Simulation summary

reduced-density amorphous InGaZnO4 (ρ = 5.53 g cm⁻³), In atom (bonded to 6 O; 3.18 Å from the defect) at an O vacancy holding two H (charge 0; as two H on metals; the missing O was bonded to 2 In and 1 Zn; nearest metals In at 2.0 Å, Zn at 2.1 Å, In at 2.1 Å, Zn at 3.6 Å and Zn at 3.6 Å)
functional: DFT (r2SCAN)
remark: such values missed their lab check, which had only other elements; a learned potential made the glass
quadrupole coupling C_Q of ¹¹⁵In: -161 MHz
field-gradient asymmetry η: 0.60